DFT results

As measured, SnSe2 (P-3m1) has an electron affinity of 5.18 eV (n-type). At the r²SCAN+rVV10 level, a sheet of 1T-SnSe2 (space group P-3m1) (2 layers) shows a CBM depth below vacuum of 5.34 eV.
When TiO2 (anatase, I41/amd) is measured, the electron affinity is 3.9 eV. According to HSE06, the (110) surface plane of anatase (titania) (slab thickness = 5.3 Å) has a CBM depth below vacuum of 3.76 eV.
Experimentally, Cs2O (R-3m) has an electron affinity of 0.6 eV (approximate). According to r²SCAN, an anti-CdCl2-type caesium oxide(11-20) slab (slab thickness = 10.3 Å) has a CBM depth below vacuum of 1.06 eV.
At the PBEsol level, the (0001) surface of alpha-quartz BeF2 (space group P3121) (8.7 Å film) shows a CBM depth below vacuum of 2.64 eV.
According to PBE, the (100) surface of Sr2HfTiO6 (space group I4/m) (8.5 Å film) has a CBM depth below vacuum of 3.08 eV.
According to PBEsol, an Al<sub>2</sub>InPAs<sub>2</sub>(100) slab (space group I-4m2) (slab thickness = 6.1 Å) has a CBM depth below vacuum of 5.03 eV.
According to optB88-vdW, a two-dimensional crystal of bismuth(III) selenide (Bi<sub>2</sub>Se<sub>3</sub>) has a CBM depth below vacuum of 5.23 eV.
According to PBEsol, an ordered In<sub>0.5</sub>Al<sub>0.5</sub>Sb(11-20) slab (space group P3m1) (slab thickness = 8.9 Å) has a CBM depth below vacuum of 3.95 eV.